Task: estimate the GGA-PBEsol result for the auric oxide (010) surface [Fdd2] (6.4 Å film).
Answer: mean distance to the nearest neighbour 1.965 Å, distance between the film's outermost nuclei 5.175 Å and shortest distance between two atoms 1.945 Å

Q: What does GGA-PBEsol give for the dicopper tin trisulfide (010) surface [Cc] (17.1 Å film)?
A: The mean distance to the nearest neighbour is 2.280 Å, the distance between the film's outermost nuclei is 15.59 Å and the shortest distance between two atoms is 2.190 Å.

Task: estimate the GGA-PBEsol result for the WTiN₂ (101̄0) surface [P3̄m1] (9.8 Å film).
Answer: mean distance to the nearest neighbour 2.037 Å, distance between the film's outermost nuclei 8.313 Å and shortest distance between two atoms 1.940 Å

Task: estimate the GGA-PBE result for the Mg₂ZnPd (110) surface [Fm3̄m] (6.9 Å film).
Answer: mean distance to the nearest neighbour 2.748 Å, distance between the film's outermost nuclei 4.695 Å and shortest distance between two atoms 2.653 Å

Q: What does GGA-PBEsol give for a (0001) film of Mg3Au (about 8 Å thick, with In for the outermost Mg)?
A: The mean distance to the nearest neighbour is 2.744 Å, the height between the outermost atoms is 7.059 Å and the distance from a replaced site to the nearest atom of the rest of the film is 2.912 Å.

Q: What does GGA-PBEsol give for the FeB-type hafnium monosilicide (100) surface (13.6 Å film)?
A: The mean distance to the nearest neighbour is 2.551 Å, the distance between the film's outermost nuclei is 12.05 Å and the shortest distance between two atoms is 2.424 Å.

Task: estimate the GGA-PBE result for the triiron silicide (111) surface [Pm3̄m] (4.1 Å film).
Answer: mean distance to the nearest neighbour 2.479 Å, distance between the film's outermost nuclei 2.296 Å and shortest distance between two atoms 2.459 Å

Task: estimate the r²SCAN result for the YScInN₃ (010) surface [Imm2] (4.7 Å film).
Answer: mean distance to the nearest neighbour 2.253 Å, distance between the film's outermost nuclei 2.590 Å and shortest distance between two atoms 2.159 Å